DFT results

## gas-phase reaction SbH2(NHMe) → SbH2 + NHMe
a collision-limit estimate on ωB97M-V//PBE0-D3(BJ) results
remark: not checked against measurements
upper-limit estimate of log10(k$_{∞}$ / s⁻¹) at T = 200 °C: -6.6
upper-limit estimate of log10(k$_{∞}$ / s⁻¹) at T = 300 °C: -2.3
upper-limit estimate of log10(k$_{∞}$ / s⁻¹) at T = 400 °C: 0.7

## gas-phase reaction [GaCl2(SMe)]2 → 2 GaCl2(SMe)
a collision-limit estimate on ωB97M-V//PBE0-D3(BJ) results
remark: not checked against measurements
upper-limit estimate of log10(k$_{∞}$ / s⁻¹) at T = 200 °C: 3.1
upper-limit estimate of log10(k$_{∞}$ / s⁻¹) at T = 300 °C: 6.0
upper-limit estimate of log10(k$_{∞}$ / s⁻¹) at T = 400 °C: 8.0

## gas-phase reaction MnEt(CO)5 → Mn(CO)5 + Et
a collision-limit estimate on ωB97M(2)//PBE0-D3(BJ) results
remark: not checked against measurements
upper-limit estimate of log10(k$_{∞}$ / s⁻¹) at T = 200 °C: -2.1
upper-limit estimate of log10(k$_{∞}$ / s⁻¹) at T = 300 °C: 1.7
upper-limit estimate of log10(k$_{∞}$ / s⁻¹) at T = 400 °C: 4.4

## gas-phase reaction TaF3 → TaF2 + F
a collision-limit estimate on ωB97M(2)//PBE0-D3(BJ) results
remark: not checked against measurements; a ground state's spin is unsure
upper-limit estimate of log10(k$_{∞}$ / s⁻¹) at T = 200 °C: -51.9
upper-limit estimate of log10(k$_{∞}$ / s⁻¹) at T = 300 °C: -39.8
upper-limit estimate of log10(k$_{∞}$ / s⁻¹) at T = 400 °C: -31.4

## gas-phase reaction GeI2 → GeI + I
a collision-limit estimate on ωB97M-V//PBE0-D3(BJ) results
remark: not checked against measurements; spin-orbit coupling is treated only roughly
upper-limit estimate of log10(k$_{∞}$ / s⁻¹) at T = 200 °C: -10.9
upper-limit estimate of log10(k$_{∞}$ / s⁻¹) at T = 300 °C: -6.3
upper-limit estimate of log10(k$_{∞}$ / s⁻¹) at T = 400 °C: -3.0

## gas-phase reaction NCl3 → NCl2 + Cl
a collision-limit estimate on ωB97M(2)//PBE0-D3(BJ) results
remark: not checked against measurements
upper-limit estimate of log10(k$_{∞}$ / s⁻¹) at T = 200 °C: 1.1
upper-limit estimate of log10(k$_{∞}$ / s⁻¹) at T = 300 °C: 3.9
upper-limit estimate of log10(k$_{∞}$ / s⁻¹) at T = 400 °C: 5.8

## the gas-phase reaction Ca(NEt2)2 → Ca(NEt2) + NEt2
a collision-limit estimate on CCSD(T)//PBE0-D3(BJ) results
remark: not checked against measurements
upper-limit estimate of log10(k$_{∞}$ / s⁻¹) at T = 200 °C: -12.7
upper-limit estimate of log10(k$_{∞}$ / s⁻¹) at T = 300 °C: -7.1
upper-limit estimate of log10(k$_{∞}$ / s⁻¹) at T = 400 °C: -3.2

## gas-phase reaction SnCl2(OMe2) → SnCl2 + Me2O
a collision-limit estimate on PBE0-D3(BJ) results
remark: not checked against measurements
upper-limit estimate of log10(k$_{∞}$ / s⁻¹) at T = 200 °C: 10.2
upper-limit estimate of log10(k$_{∞}$ / s⁻¹) at T = 300 °C: 11.5
upper-limit estimate of log10(k$_{∞}$ / s⁻¹) at T = 400 °C: 12.3

## gas-phase reaction SiH2(NHtBu)2 → SiH(NHtBu)2 + H
a collision-limit estimate on ωB97M-V//PBE0-D3(BJ) results
remark: not checked against measurements
upper-limit estimate of log10(k$_{∞}$ / s⁻¹) at T = 200 °C: -26.8
upper-limit estimate of log10(k$_{∞}$ / s⁻¹) at T = 300 °C: -19.1
upper-limit estimate of log10(k$_{∞}$ / s⁻¹) at T = 400 °C: -13.8

## gas-phase reaction [MnCl2]2 → 2 MnCl2
a collision-limit estimate on r²SCAN-D4//PBE0-D3(BJ) results
remark: not checked against measurements; a ground state's spin is unsure
upper-limit estimate of log10(k$_{∞}$ / s⁻¹) at T = 200 °C: 2.5
upper-limit estimate of log10(k$_{∞}$ / s⁻¹) at T = 300 °C: 5.2
upper-limit estimate of log10(k$_{∞}$ / s⁻¹) at T = 400 °C: 7.1

## the gas-phase reaction WF3 → WF2 + F
a collision-limit estimate on r²SCAN-D4//PBE0-D3(BJ) results
remark: not checked against measurements; spin-orbit coupling is treated only roughly; a ground state's spin is unsure
upper-limit estimate of log10(k$_{∞}$ / s⁻¹) at T = 200 °C: -47.8
upper-limit estimate of log10(k$_{∞}$ / s⁻¹) at T = 300 °C: -36.8
upper-limit estimate of log10(k$_{∞}$ / s⁻¹) at T = 400 °C: -29.0

## gas-phase reaction NHCl2 → NHCl + Cl
a collision-limit estimate on PBE0-D3(BJ) results
remark: not checked against measurements
upper-limit estimate of log10(k$_{∞}$ / s⁻¹) at T = 200 °C: -4.6
upper-limit estimate of log10(k$_{∞}$ / s⁻¹) at T = 300 °C: -0.9
upper-limit estimate of log10(k$_{∞}$ / s⁻¹) at T = 400 °C: 1.7

## gas-phase reaction CoCp(CO)2 → Co(CO)2 + Cp
a collision-limit estimate on r²SCAN-D4//PBE0-D3(BJ) results
remark: not checked against measurements
upper-limit estimate of log10(k$_{∞}$ / s⁻¹) at T = 200 °C: -20.8
upper-limit estimate of log10(k$_{∞}$ / s⁻¹) at T = 300 °C: -13.8
upper-limit estimate of log10(k$_{∞}$ / s⁻¹) at T = 400 °C: -8.8

## gas-phase reaction Al(NMe2) → Al + NMe2
a collision-limit estimate on PBE0-D3(BJ) results
remark: not checked against measurements
upper-limit estimate of log10(k$_{∞}$ / s⁻¹) at T = 200 °C: -21.8
upper-limit estimate of log10(k$_{∞}$ / s⁻¹) at T = 300 °C: -15.0
upper-limit estimate of log10(k$_{∞}$ / s⁻¹) at T = 400 °C: -10.3

## gas-phase reaction MoO2Cl2(NCMe) → MoO2Cl2 + MeCN, NCMe: acetonitrile
a collision-limit estimate on ωB97M(2)//PBE0-D3(BJ) results
remark: not checked against measurements
upper-limit estimate of log10(k$_{∞}$ / s⁻¹) at T = 200 °C: 12.9

## gas-phase reaction Ru(CO)4(NH3) → Ru(CO)4 + NH3
a collision-limit estimate on ωB97M-V//PBE0-D3(BJ) results
remark: not checked against measurements
upper-limit estimate of log10(k$_{∞}$ / s⁻¹) at T = 200 °C: 8.1
upper-limit estimate of log10(k$_{∞}$ / s⁻¹) at T = 300 °C: 9.8
upper-limit estimate of log10(k$_{∞}$ / s⁻¹) at T = 400 °C: 11.0

## the gas-phase reaction Pt(triaz)2 → Pt(triaz) + triaz, triaz: 1,3-diisopropyltriazenido
a collision-limit estimate on PBE0-D3(BJ) results
remark: not checked against measurements
upper-limit estimate of log10(k$_{∞}$ / s⁻¹) at T = 200 °C: -25.0
upper-limit estimate of log10(k$_{∞}$ / s⁻¹) at T = 300 °C: -16.7
upper-limit estimate of log10(k$_{∞}$ / s⁻¹) at T = 400 °C: -10.9

## gas-phase reaction InHBr2 → InHBr + Br
a collision-limit estimate on PBE0-D3(BJ) results
remark: not checked against measurements
upper-limit estimate of log10(k$_{∞}$ / s⁻¹) at T = 200 °C: -19.4
upper-limit estimate of log10(k$_{∞}$ / s⁻¹) at T = 300 °C: -13.1
upper-limit estimate of log10(k$_{∞}$ / s⁻¹) at T = 400 °C: -8.7

## gas-phase reaction GaMe2Cl → GaMe2 + Cl
a collision-limit estimate on ωB97M(2)//PBE0-D3(BJ) results
remark: not checked against measurements
upper-limit estimate of log10(k$_{∞}$ / s⁻¹) at T = 200 °C: -33.9
upper-limit estimate of log10(k$_{∞}$ / s⁻¹) at T = 300 °C: -25.1
upper-limit estimate of log10(k$_{∞}$ / s⁻¹) at T = 400 °C: -18.9

## gas-phase reaction Mg(acac)2 → Mg(acac) + acac, acac: acetylacetonato
a collision-limit estimate on CCSD(T)//PBE0-D3(BJ) results
remark: not checked against measurements
upper-limit estimate of log10(k$_{∞}$ / s⁻¹) at T = 200 °C: -37.0
upper-limit estimate of log10(k$_{∞}$ / s⁻¹) at T = 300 °C: -26.9
upper-limit estimate of log10(k$_{∞}$ / s⁻¹) at T = 400 °C: -19.7

## the gas-phase reaction NH2Br → NH2 + Br
a collision-limit estimate on ωB97M(2)//PBE0-D3(BJ) results
remark: not checked against measurements
upper-limit estimate of log10(k$_{∞}$ / s⁻¹) at T = 200 °C: -7.5
upper-limit estimate of log10(k$_{∞}$ / s⁻¹) at T = 300 °C: -3.4
upper-limit estimate of log10(k$_{∞}$ / s⁻¹) at T = 400 °C: -0.4

## gas-phase reaction Cr(CO)5(PF3) → Cr(CO)4(PF3) + CO
a collision-limit estimate on CCSD(T)//PBE0-D3(BJ) results
remark: not checked against measurements
upper-limit estimate of log10(k$_{∞}$ / s⁻¹) at T = 200 °C: -2.3
upper-limit estimate of log10(k$_{∞}$ / s⁻¹) at T = 300 °C: 1.2
upper-limit estimate of log10(k$_{∞}$ / s⁻¹) at T = 400 °C: 3.7

## gas-phase reaction AlBr3 → AlBr2 + Br
a collision-limit estimate on PBE0-D3(BJ) results
remark: not checked against measurements
upper-limit estimate of log10(k$_{∞}$ / s⁻¹) at T = 200 °C: -26.5
upper-limit estimate of log10(k$_{∞}$ / s⁻¹) at T = 300 °C: -18.9
upper-limit estimate of log10(k$_{∞}$ / s⁻¹) at T = 400 °C: -13.5

## gas-phase reaction AsCl2(NMe2) → AsCl2 + NMe2
a collision-limit estimate on PBE0-D3(BJ) results
remark: not checked against measurements
upper-limit estimate of log10(k$_{∞}$ / s⁻¹) at T = 200 °C: -7.1
upper-limit estimate of log10(k$_{∞}$ / s⁻¹) at T = 300 °C: -2.6
upper-limit estimate of log10(k$_{∞}$ / s⁻¹) at T = 400 °C: 0.7